CSi₅ (space group P3m1), at 4 GPa by MACE-MPA-0 (machine-learned potential) => minimum optical phonon frequency ω_min at the Γ point (imaginary modes negative) 87.90 cm-1
K₂Mg₃P₄Pb (space group C222) by PET-OMat-S (machine-learned potential) => formation energy from the elements -0.42 eV per atom
AgNaO₂ (space group C2/c) by AK13 (remark: doubtful) => effective mass of electrons 2.28 m_e
AgLa₅ (space group P4/mmm), +3% biaxial strain in the (110) plane by PBEsol => minimum optical phonon frequency ω_min at the Γ point (imaginary modes negative) 37.39 cm-1
F₆Na₃Zn (space group R3) by SevenNet-l3i5 (machine-learned potential) => formation energy from the elements -2.38 eV per atom
Mg₂SeTe (space group R3m), -2.4% biaxial strain in the (0001) plane by PET-OMat-S (machine-learned potential) => volume per atom 29.7 A^3/atom
BaHf₃O₉Sr₂ (space group P4/mmm) by mBEEF => calculated bandgap energy 4.23 eV
In2AlGaSe4 (space group I-42m) by HISS => minimum optical phonon frequency ω_min at the Γ point (imaginary modes negative) 40.12 cm-1
OZn (space group F4̄3m) by HSE06 => calculated bandgap energy 2.39 eV [experiment: band gap 3.27 eV (zinc blende)]
Sc2GeTe4 (space group C2/m) by PBEsol => formation energy from the elements -0.87 eV per atom
Bi₄Hf₃Y₄Zr (space group C2/m) by r2SCAN => minimum optical phonon frequency ω_min at the Γ point (imaginary modes negative) -30.12 cm-1
Au₂SrZn₂ (space group I4/mmm) by TPSS => formation energy from the elements -0.44 eV per atom
Cl₆CsInKSc (space group R3) by PBEsol => static ε_r 12.3
AgAu₂In₂Ni₃ (space group C222) by PBEsol => minimum optical phonon frequency ω_min at the Γ point (imaginary modes negative) 44.61 cm-1
brookite TiO2 (space group Pbca), +1.6% uniaxial strain along [001], other dimensions held by PBEsol => total energy per atom referenced to zero strain 2.573 meV/atom, applied uniaxial stress (σ > 0 for tension) 4.739 GPa
CuO₃Pt (space group R3̄) by r2SCAN => formation energy from the elements -0.57 eV per atom